Calculated properties

Q: What does r2SCAN give for a recoiling O atom in InGaZnO4 (layered, Ga/Zn-ordered structure, axes b < a < c, bonded to 2 Ga and 2 Zn, 182-atom cell at 0 K, kicked along [0.08 1 0.03], 40° from pointing at a bonded neighbour, on a line that passes 0.6 Å from the O atom 3.2 Å ahead, one trajectory after a recoil of 17.2 eV) (remark: not checked against measurements; may be off, as a trajectory didn't conserve energy well; may depend on the k-points and the cell's size)?
A: The max. PE over trajectory frames (perfect lattice taken as zero) is 13.08 eV.